ErZrSbO5 [Pbcn, No. 60] by r²SCAN+rVV10 → density 7.06 g/cm^3, energy relative to the most stable decomposition products 36 meV/atom
Y6CrGe [C2/m, No. 12] by r2SCAN → density 4.74 g/cm^3, energy relative to the most stable decomposition products 93 meV/atom, cohesion energy 4.23 eV/atom, DOS at E_F 0.68 per eV per atom
Ni2NbSi [P21, No. 4] by r2SCAN → density 8.00 g/cm^3, energy relative to the most stable decomposition products 58 meV/atom, cohesion energy 5.68 eV/atom, DOS at E_F 0.69 per eV per atom
Ru2FeAl [P4/mmm, No. 123] by r2SCAN → density 9.01 g/cm^3, energy relative to the most stable decomposition products 37 meV/atom, cohesion energy 5.56 eV/atom, DOS at E_F 0.75 per eV per atom
Y2C3Te [C2/m, No. 12], non-spin-polarized by r²SCAN+rVV10 → density 4.96 g/cm^3, cohesion energy 6.43 eV/atom
CaPt3P2F2 [P-1, No. 2], non-spin-polarized by r2SCAN → density 9.33 g/cm^3, cohesion energy 5.27 eV/atom, DOS at E_F 0.238 per eV per atom
Rh2Pt3Zn3 [P2/m] by r2SCAN → density 14.54 g/cm^3, cohesion energy 4.47 eV/atom, DOS at E_F 0.622 per eV per atom
Hf5B2 [P-6m2] by r2SCAN → density 12.81 g/cm^3, energy relative to the most stable decomposition products 4 meV/atom, cohesion energy 6.77 eV/atom, DOS at E_F 0.40 per eV per atom
Cu2AgIn3 [Cm, No. 8] by r2SCAN → density 8.40 g/cm^3, energy relative to the most stable decomposition products 20 meV/atom, DOS at E_F 0.30 per eV per atom
La3Nb2Ge2 [P4/nmm, No. 129] by r2SCAN → density 6.72 g/cm^3, energy relative to the most stable decomposition products 94 meV/atom, cohesion energy 5.19 eV/atom, DOS at E_F 0.60 per eV per atom
Fe3Ni3Sb4 [P-3m1, No. 164] by r²SCAN+rVV10 → density 8.28 g/cm^3, energy relative to the most stable decomposition products 43 meV/atom, cohesion energy 4.20 eV/atom, DOS at E_F 0.54 per eV per atom
PtInSi2 [P-1] by r2SCAN → density 8.13 g/cm^3, energy relative to the most stable decomposition products 69 meV/atom, cohesion energy 4.68 eV/atom, DOS at E_F 0.29 per eV per atom
Y2AgNiO5 [Pna21, No. 33] by r²SCAN+U → density 5.72 g/cm^3, energy relative to the most stable decomposition products 108 meV/atom
Ca3Co2O5 [C2/m] by r²SCAN+U → density 4.40 g/cm^3, energy relative to the most stable decomposition products 53 meV/atom
LaPtPO [P4/nmm, No. 129] by r²SCAN+rVV10 → density 8.87 g/cm^3, energy relative to the most stable decomposition products 79 meV/atom, cohesion energy 6.30 eV/atom, DOS at E_F 0.32 per eV per atom
Li3BaHoO4 [Pc, No. 7] by r2SCAN → density 5.25 g/cm^3, energy relative to the most stable decomposition products 79 meV/atom